Simulation summary

Zr-Ta-W compound ZrTa14W (space group Cmmm, No. 65) by r2SCAN → L* (CIELAB colour) 70, CIE 1976 a* coordinate 11, colour coordinate b* -2, CIELAB chroma C* 11
Ca-Ag-In compound Ca6Ag5In (space group Cmmm, No. 65) by r2SCAN → L* (CIELAB colour) 81, CIE 1976 a* coordinate 1, colour coordinate b* 16, CIELAB chroma C* 16
Fe-Ni-Cu compound FeNi4Cu (space group Pmmm, No. 47) by r2SCAN → L* (CIELAB colour) 85, CIE 1976 a* coordinate -1, colour coordinate b* 3, CIELAB chroma C* 3
Zr2CrNiIr2Al2 (space group P-4m2, No. 115) by r2SCAN → L* (CIELAB colour) 74, CIE 1976 a* coordinate 2, colour coordinate b* 2, CIELAB chroma C* 3
Zr-Ni-Ir compound Zr2NiIr (space group P2_1/m, No. 11) by r2SCAN → L* (CIELAB colour) 79, CIE 1976 a* coordinate -1, colour coordinate b* 6, CIELAB chroma C* 6
La-Y-Pd-Pt compound LaYPdPt (space group Amm2, No. 38) by r2SCAN → L* (CIELAB colour) 74, CIE 1976 a* coordinate 1, colour coordinate b* 2, CIELAB chroma C* 2
Sr-Mg-Ag-Sn compound SrMgAg2Sn2 (space group P-3m1, No. 164) by r2SCAN → L* (CIELAB colour) 69, CIE 1976 a* coordinate 9, colour coordinate b* -9, CIELAB chroma C* 13
Hf2MnRu (space group P4/mmm) by r2SCAN → L* (CIELAB colour) 77, CIE 1976 a* coordinate 1, colour coordinate b* 2, CIELAB chroma C* 2
Ca-Mg-Au compound CaMg2Au2 (space group I4/mmm, No. 139) by r2SCAN → L* (CIELAB colour) 90, CIE 1976 a* coordinate -3, colour coordinate b* 4, CIELAB chroma C* 5
WRu2 (space group C2/m) by r2SCAN → L* (CIELAB colour) 85, CIE 1976 a* coordinate -1, colour coordinate b* 2, CIELAB chroma C* 3
Ag4Ge2Te5 (space group R-3m, No. 166) by r2SCAN+rVV10 → L* (CIELAB colour) 80, CIE 1976 a* coordinate -3, colour coordinate b* -3, CIELAB chroma C* 4
MnB (manganese monoboride) (space group I4_1/amd, No. 141) by r2SCAN → L* (CIELAB colour) 79, CIE 1976 a* coordinate -1, colour coordinate b* 4, CIELAB chroma C* 4
NaPd6Si4 (space group P-6m2) by r2SCAN → L* (CIELAB colour) 74, CIE 1976 a* coordinate 3, colour coordinate b* -3, CIELAB chroma C* 5
Sc2Pd3Ga (space group P-3m1) by r2SCAN → L* (CIELAB colour) 69, CIE 1976 a* coordinate 14, colour coordinate b* 12, CIELAB chroma C* 19
Ba2AuTe2F2 (space group P-4m2, No. 115) by r2SCAN+rVV10 → L* (CIELAB colour) 48, CIE 1976 a* coordinate 2, colour coordinate b* -13, CIELAB chroma C* 13
Au4InSnSb2 (gold indium tin antimonide) (space group I4/mmm, No. 139) by r2SCAN → L* (CIELAB colour) 93, CIE 1976 a* coordinate -2, colour coordinate b* -1, CIELAB chroma C* 2
Sc2IrGe2 (space group P4/mbm) by r2SCAN → L* (CIELAB colour) 72, CIE 1976 a* coordinate 3, colour coordinate b* -2, CIELAB chroma C* 4
Ag-Zn-Al compound Ag2Zn3Al7 (space group P2/m, No. 10) by r2SCAN → L* (CIELAB colour) 93, CIE 1976 a* coordinate 0.00, colour coordinate b* 0.00, CIELAB chroma C* 0.00
post-perovskite calcium iridate by r2SCAN → L* (CIELAB colour) 49, CIE 1976 a* coordinate -1, colour coordinate b* -12, CIELAB chroma C* 12
Cu2ZnSi (copper zinc silicide) (space group R3m, No. 160) by r2SCAN → L* (CIELAB colour) 88, CIE 1976 a* coordinate -1, colour coordinate b* 8, CIELAB chroma C* 8
Ca-Ag-Zn compound Ca6AgZn5 (space group Cmmm, No. 65) by r2SCAN → L* (CIELAB colour) 75, CIE 1976 a* coordinate 2, colour coordinate b* -4, CIELAB chroma C* 4
Mo4AlGeC2 (space group P-6m2, No. 187) by r2SCAN → L* (CIELAB colour) 78, CIE 1976 a* coordinate 6, colour coordinate b* 8, CIELAB chroma C* 10
Ag-Ga-Al compound AgGaAl (space group I4mm, No. 107) by r2SCAN → L* (CIELAB colour) 92, CIE 1976 a* coordinate 0.00, colour coordinate b* -2, CIELAB chroma C* 2
Sr3Zn2Si4 (strontium zinc silicide) (space group C2/m, No. 12) by r2SCAN → L* (CIELAB colour) 70, CIE 1976 a* coordinate -3, colour coordinate b* 0.00, CIELAB chroma C* 3
Ag-Zn-Ga compound Ag2Zn2Ga (space group C2/c, No. 15) by r2SCAN → L* (CIELAB colour) 86, CIE 1976 a* coordinate 1, colour coordinate b* -3, CIELAB chroma C* 3
Ba-Ag-In compound Ba2Ag2In (space group P4/mbm, No. 127) by r2SCAN → L* (CIELAB colour) 75, CIE 1976 a* coordinate 4, colour coordinate b* 4, CIELAB chroma C* 6
Ni2AuSn4 (space group R-3m) by r2SCAN → L* (CIELAB colour) 82, CIE 1976 a* coordinate -1, colour coordinate b* -3, CIELAB chroma C* 3
MnRhCuZn (space group I-4m2) by r2SCAN → L* (CIELAB colour) 83, CIE 1976 a* coordinate 2, colour coordinate b* 0.00, CIELAB chroma C* 2
ScHf5Zr6 (space group Cmmm) by r2SCAN → L* (CIELAB colour) 78, CIE 1976 a* coordinate 3, colour coordinate b* 5, CIELAB chroma C* 6
La4NiAg3 (space group P4/mmm) by r2SCAN → L* (CIELAB colour) 77, CIE 1976 a* coordinate -5, colour coordinate b* 7, CIELAB chroma C* 9
Ti-Nb-Sn compound Ti5NbSn2 (space group P-4m2, No. 115) by r2SCAN → L* (CIELAB colour) 79, CIE 1976 a* coordinate 1, colour coordinate b* 3, CIELAB chroma C* 3
Ba6Au3N2 (barium gold nitride) (space group I4/mmm, No. 139) by r2SCAN → L* (CIELAB colour) 61, CIE 1976 a* coordinate -6, colour coordinate b* 18, CIELAB chroma C* 19